Calculated properties

At the CCSD(T)//ωB97X-D3(BJ) level, Ru(CO)₄ + HBr → RuHBr(CO)₄ (gas phase, oxidative addition) (remark: the same calculation in ωB97M-V missed its lab check on transition metals' reaction enthalpies) shows a heat of reaction ΔH at 298 K of -162.3 kJ/mol.
According to r2SCAN on PBEsol geometries, B randomly substituted for Al in nickel monoaluminide (Pm-3m) (2.8 per 100 lattice sites, or 6% of the Al sites) (remark: many defects may have changed form on relaxing) has an electronic density of states at the Fermi energy, N(EF) of 0.37 states/(eV atom).
At the HSE06 level, a pair made of H at an interstitial site and Fe on the Ga site in hexagonal gallium mononitride (in its lowest form at each charge) (remark: not checked against measurements) shows a defect relaxation volume in charge state +1 at EF = E_VBM of 7.3 Å^3, a V_rel (q = +1, EF = CBM) of 13.4 Å^3, a dE_f/dε_∥ ((001) biaxial strain, tension positive, charge state +1, EF = E_VBM) of -162 meV/% and a dE_f/dε (uniaxial stress ∥ [100], tensile ε > 0, q = +1, EF = E_VBM) of -55 meV/%.
At the ωB97X-D3(BJ) level, the transition state for gas-phase addition of H₂S to WO₂Cl₂ to form WO(OH)(SH)Cl₂ (singlet path) shows a H···S separation in the bond undergoing cleavage of 1.62 Å, a H–S Mayer BO (bond being broken) of 0.53, an interatomic distance R(W-S) of the incipient bond of 2.60 Å, a Mayer bond order of the forming W-S bond of 0.68, an interatomic distance R(H-O) of the incipient bond of 1.24 Å and a Mayer bond order of the forming H-O bond of 0.39.
At the HSE06 level, a Si dangling bond back-bonded to two O and one Ge near the SiO₂/Ge(001) interface (1.1 Å into the amorphous SiO2 from interface 2, total charge 0, reaction: Si• + H2 → Si-H + H) (remark: one path at one site in one model; the dangling bond's spin starts on another atom; the bonds that change differ from those named; the released atom ends up bonded, not free; this method missed its lab check) shows an energy change from the isolated neutral dangling bond and gaseous H₂ to the initial state of -0.52 eV, a ΔETS vs. DB⁰ + H₂(g) of 1.09 eV and an energy of the final state with respect to the neutral dangling bond plus free H₂ of -0.33 eV.
According to r²SCAN, a Si dangling bond (backed by two Si and one Ge, a model of the Pb1 centre) with added H near the interface of SiO₂ on strained Si₀.₇₅Ge₀.₂₅(001), lattice-matched in-plane to Si (1.0 Å into the Si0.75Ge0.25 from interface 1) (remark: one site in one model; a lower structure may be missing; the same calculation in HSE06 missed its lab check) has a binding energy of H relative to a free H atom (positive if bound), charge state 0 before and after binding of 3.33 eV, a binding energy (BE) relative to gas-phase atomic H (EF − E_VBM = 0 in Si₀.₇₅Ge₀.₂₅, positive means bound) of 3.33 eV, a hydrogen binding energy referenced to the isolated atom (Fermi energy at the center of the Si₀.₇₅Ge₀.₂₅ bandgap, positive if favorable) of 3.33 eV and an Eb vs. free H atom (EF = Ec of Si₀.₇₅Ge₀.₂₅, > 0 if bound) of 3.33 eV.
At the r²SCAN level, Co on the Ta site in ferroelectric lithium metatantalate (R3c) shows a N_unpaired (q = +4) of 2, a N_unpaired (q = +1) of 3, a N_unpaired (q = 0) of 2, a N_unpaired (q = -1) of 1, a N_unpaired (q = -3) of 3 and a Co site-projected magnetic moment inside the PAW augmentation sphere, defect charge +4 of 1.30 Bohr magnetons.
At the RPBE//r2SCAN+rVV10 level, the etch reaction SnF4(s) + 2 CF3COOH(g) → SnF2(CF3COO)2(g) + 2 HF(g) of bulk SnF₄ crystal (I4/mmm) (remark: only r2SCAN+rVV10 has a lab check's verdict) shows an overall reaction energy, normalized per atom removed of 0.40 eV.
According to ωB97M-V/SMD//B3LYP-D4, the aqueous cleavage of the Si-O bond of Si(CH3)2(OH)-OSi(OH)3 (a cluster model of a low-k organosilicate) by HF with H3O⁺ (3 further explicit waters, etchant at 1 mol/L, its parts already together, direct path with no adduct) (remark: this method missed its lab check; the change with temperature is unreliable) has a log₁₀(k_TST/s⁻¹) per bond (80 °C, [preassociated etchant] = 1 M) of 0.8.
According to HSE06, Ru on Al's site in α-Al2O3 (R-3c) (charge -2, spin 1/2, about C1 symmetry, nucleus: O with 3 Al at 1.75 to 1.90 Å and 1 Ru at 2.30 Å, 2.3 Å from the atom with the most spin) (remark: this charge is never the stable one) has an oxygen-17 hyperfine interaction tensor eigenvalue closest to zero of -83.5 MHz, an intermediate-magnitude principal value of the ¹⁷O hyperfine tensor of -83.6 MHz, a ¹⁷O A-tensor eigenvalue of largest magnitude of -123 MHz and a core correction A1c to the ¹⁷O Fermi-contact hyperfine coupling of 9.40 MHz.
According to RPBE//rev-vdW-DF2, CH3 adsorbed on Al-terminated θ-CuAl2(001) precovered with 1.1 iPr-amd per nm² (1.83 nm² cell, iPr-amd: N,N'-diisopropylacetamidinate) (remark: the same calculation in rev-vdW-DF2 missed its lab check on clean surfaces) has a binding energy to the surface (negative if bound) of -1.95 eV.
At the r²SCAN level, an In atom (bonded to 5 O; 2.70 Å from the defect) at interstitial H (charge -1; as a hydroxyl; nearest metals Zn at 2.4 Å, Zn at 2.4 Å, In at 2.6 Å, In at 2.7 Å and Ga at 3.1 Å) in amorphous In-Ga-Zn oxide (In:Ga:Zn = 5:1:6) (remark: such values missed their lab check, which had only other elements; a learned potential made the glass; it may ionize in a larger cell; metals trap two of the electrons, and in HSE06 such forms are almost never as stable as charge +1; the sign means little, as η is near 1) shows a ¹¹⁵In quadrupole coupling C_Q (eQV_zz/h) of -254 MHz and an asymmetry parameter η of the electric field gradient tensor of 1.
According to DD-PBE0 on HSE06 geometries, a pair made of Ga on the Si site and B on the Si site in 4H-carborundum (4H polytype, charge -1, spin 1/2, on the hexagonal site of Si and the hexagonal site of Si, about C1 symmetry, nucleus: C with 3 Si at 1.85 to 1.87 Å and 1 Ga at 1.98 Å, 3.29 Å from the atom with the most spin) has an isotropic ¹³C hyperfine coupling constant of 5.36 MHz, a ¹³C anisotropic hyperfine parameter b (A∥ = a + 2b) of 7.02 MHz and a Voronoi atomic spin population ρ of 0.063 electrons.
According to r2SCAN+rVV10//rev-vdW-DF2, the reaction AlH2(EtCp)* → AlH2* + (EtCp)* on Al-terminated Ni2Al3(10-11) (remark: the same calculation in rev-vdW-DF2 missed its lab check) has a transition-state level on the energy profile, with the gas-phase reactant as zero of -2.10 eV.
According to ωB97M-V/C-PCM//B3LYP-D4, the aqueous cleavage of the Si-C bond of SiH-CH2 at a corner of the cage Si4(CH2)6, whose other corners bear H (a cluster model of SiC) by HF (3 further explicit waters, etchant at 1 mol/L, direct path with no adduct) (remark: this method missed its lab check) has a Gibbs free energy of the reactant complex relative to the separated reactants at 25 °C of 35.3 kJ/mol, a ΔG(TS1) relative to reactants at infinite separation, 2 H transfers, 25 °C of 193.5 kJ/mol, a ΔG(INT) vs. separated reactants (bond intact, 25 °C) of 191.2 kJ/mol, a Gibbs energy of the second transition state relative to the separated reactants (Si-F forms and Si-C breaks, 25 °C) of 204.2 kJ/mol and a G(product complex) − G(separated reactants) at 25 °C of -59.8 kJ/mol.
According to r2SCAN+rVV10, the reaction Si-O + H2 → Si-H + H-O of one molecule with one Si-O bond in amorphous La2Si2O7 (at one 1.59 Å bond picked for a low transition state, with the attacked Si bonded to 4 O, and the leaving O to 1 Si and 2 La at angles of 94° and 114° to the bond) (remark: not checked against measurements; a learned potential made the glass; the search is unsure in glasses with a metal) has a reactant complex energy with respect to the isolated molecule and the empty glass of -0.09 eV.
According to CCSD(T)//ωB97X-D3(BJ), the gas-phase ion-pair formation e⁻ + SiBr(NMe2) → SiBr⁻ + NMe2⁺ (rearranged) + e⁻ (remark: not checked against measurements) has an Eth (thermochemical, 0 K) of 8.42 eV.
According to HSE06, a Ge monovacancy in α-quartz germanium(IV) oxide (net spin 0 μB at charge 0 and 1 μB at charge -1, in a metastable form at charge 0) (remark: it has rearranged away from the named sites; one charge is never the lowest (negative U)) has a charge-state transition level (-1/0) referenced to the VBM of 3.51 eV and a charge-state transition level (-1/0) under the CBM of 2.07 eV.
At the ωB97X-D3(BJ) level, an intermediate of the gas-phase silylation Rh(hfac)(CO)2 + SiH2Cl2 → Rh(SiHCl2)(CO)2 + Hhfac (singlet, whose only reacting bonds are the old Rh-O and the new Rh-Si; Hhfac: hexafluoroacetylacetone (enol), hfac: hexafluoroacetylacetonate) shows a r_Rh–O (bond cleaved in the reaction) of 2.06 Å, a rhodium-oxygen bond order from Mayer analysis for the bond that the reaction breaks of 0.68, a r_H–Si (bond cleaved in the reaction) of 2.46 Å, a hydrogen-silicon bond order from Mayer analysis for the bond that the reaction breaks of 0.07, a Rh–Si distance (bond formed in the reaction) of 2.29 Å and a Mayer bond order of the Rh–Si bond formed in the reaction of 0.94.
According to RPBE on rescaled r2SCAN geometries, the C-F pair, with C interstitial and F substituting off-center for Mo, in molybdenum (Im-3m) (108-site supercell, 3.02 Å apart, sharing 2 host neighbours, C beside 6 Mo, F beside 5 Mo) (remark: not checked against measurements; may include binding to the vacancy beside F; the interaction reaches far, so further shells and periodic images may matter) has a binding energy Eb (positive values indicate an attractive interaction) of 0.191 eV.
At the optB88-vdW//rev-vdW-DF2 level, adsorbed (CH₃)₂NNH₂ on Ru(0001) bearing 0.6 preadsorbed 4-isopropyltoluene (p-cymene) molecules per nm² (1.59 nm² cell, cymene: p-cymene) (remark: the same calculation in rev-vdW-DF2 missed its lab check on clean surfaces) shows a binding energy to the surface (negative if bound) of -1.56 eV.
According to r2SCAN+rVV10, the reaction H2O → OH* + H* (dissociative adsorption) on uncovered β-Ga₂O₃(010) (1.37 nm² cell) has an interatomic distance of the newly created H-O bond in the reaction product of 1.02 Å and an interatomic distance of the newly created O-Ga bond in the reaction product of 1.84 Å.
According to r2SCAN + one-dimensional multiphonon theory with HSE06 coupling, Sn on Ga's site next to a vacancy of Zn in InGaZnO4 (P2/m) (with its cations ordered, net spin 1 μB at charge 0 and 0 μB at charge -1) (remark: one charge is never the lowest (negative U); from an extrapolated curve; near or past the s-wave limit, so it only shows fast capture; such values missed their lab check badly, and real capture can be far faster) has a direct multiphonon hole capture cross-section at 300 K, charge state -1 of 7.4e-14 cm².
According to r²SCAN, a Ga atom (bonded to 4 O; 3.92 Å from the defect) at an O vacancy holding one H (charge -1; as H on metal; the missing O was bonded to 3 In and 1 Ga; nearest metals Ga at 1.5 Å, In at 2.4 Å, In at 2.4 Å, In at 2.5 Å and Ga at 3.6 Å) in amorphous indium gallium oxide with an atomic In:Ga ratio of 1:1 (remark: such values missed their lab check; a learned potential made the glass; it may ionize in a larger cell; metals trap two of the electrons, and in HSE06 such forms are almost never as stable as charge +1) has a C_Q(⁷¹Ga) of 18.2 MHz and an asymmetry parameter η of the electric field gradient tensor of 0.24.
At the harmonic transition-state theory on r2SCAN+rVV10//rev-vdW-DF2 level, the reaction of adsorbed Mo(NH₃)Cl₃ to form adsorbed Mo(HCl)(NH₂)Cl₂ at the molybdenum/nitrogen-terminated (001) face of beta-phase Mo₂N (remark: the same calculation in rev-vdW-DF2 missed its lab check on barriers; the barrier may be far too high, as the path may not begin at the reactant's lowest pose; only an estimate, as no saddle converged) shows a base-10 logarithm of the forward reaction rate constant in s⁻¹ at 200 °C of -3.7, a base-10 logarithm of the forward reaction rate constant in s⁻¹ at 300 °C of -0.8, a base-10 logarithm of the forward reaction rate constant in s⁻¹ at 400 °C of 1.2 and a log₁₀ of the backward rate constant kb (s⁻¹) at 300 °C of 10.0.
At the rev-vdW-DF2 level, the reaction CH2CC* → CHCC* + H* on Al-terminated D023-ZrAl3(110) (remark: this method missed its lab check) shows a barrier height from the adsorbed reactant to the transition state of 1.28 eV.
According to DD-r2SCAN + one-dimensional multiphonon theory with HSE06 coupling, La on the Zr site in hafnium zirconate (Pc) (net spin 2 μB at charge +1 and 1 μB at charge 0) (remark: the same atoms are lower as another defect; the host also self-traps holes; from an extrapolated curve; near or past the s-wave limit, so it only shows fast capture; such values missed their lab check badly, and real capture can be far faster) has a direct multiphonon hole capture cross-section at 300 K, charge state 0 of 2.3e-14 cm².
According to r2SCAN+rVV10, the reaction Hf(hfac)2* + 2 F* → Hf vacancy + HfF2(hfac)2(g) at a top Hf atom (originally bonded to 6 F) on (-111) surface of HfF₄ (1.78 nm² cell) (remark: not checked against measurements) has a desorption energy of the volatile etch product of 3.45 eV.
At the r²SCAN level, an O atom (bonded to 1 Ga and 3 Zn; 2.88 Å from the defect) at an O vacancy (charge +2; the missing O was bonded to 2 In and 2 Zn; nearest metals In at 2.1 Å, Zn at 2.4 Å, In at 2.6 Å, Zn at 2.8 Å and Zn at 2.8 Å) in amorphous oxide with a metal composition of In:Ga:Zn = 5:1:3 (remark: not checked against measurements; a learned potential made the glass; includes a lasting rearrangement of the glass; without the cell's charged background, about 0.2 eV higher per unit of positive charge; with the core hole its sign may differ) shows an initial-state ΔBE(O 1s) vs. the O mean in the defect-free film of -0.24 eV and an O 1s BE shift (initial state only, same atom, defective minus pristine) of -0.25 eV.
According to DD-PBE0 on HSE06 geometries, a pair made of Y on the Zr site and N on the O site in baddeleyite (zirconium(IV) oxide) (charge -1, spin 1/2, on the O site with 4 Zr at a mean 2.21 Å, about C1 symmetry, nucleus: Zr with 6 O at 2.07 to 2.25 Å and 1 N at 2.25 Å, 2.25 Å from the atom with the most spin) (remark: this charge is never the stable one; the sign means little, as η is near 1) has a ⁹¹Zr quadrupole coupling constant CQ of -21.2 MHz.
According to r2SCAN on r2SCAN+rVV10 geometries, the adsorbed product of the step SiCl3* → SiCl2* + Cl* (earlier: Si2Cl6 dissociates at its bond to SiCl3; SiCl3 = trichlorosilyl) on bare wurtzite ZnO(10-10) (coverage 0.75 per nm²) (remark: the product may have lower forms) has an adsorbate-induced vacuum level shift relative to the adsorbate-free surface of 0.53 eV.
According to optB88-vdW//rev-vdW-DF2, the reaction AlH2(dmap)* → AlH(dmap)* + H* on Ni(111) (dmap: 1-dimethylamino-2-propoxide) (remark: the same calculation in rev-vdW-DF2 missed its lab check; no saddle, as the path falls straight to the products; further bonds break past the saddle; the top lies below the separated reactants or products) has a barrier along the proposed path, relative to the adsorbed reactant of -0.05 eV and an Ea,app along the proposed path (gas-phase reactant as reference) of -2.42 eV.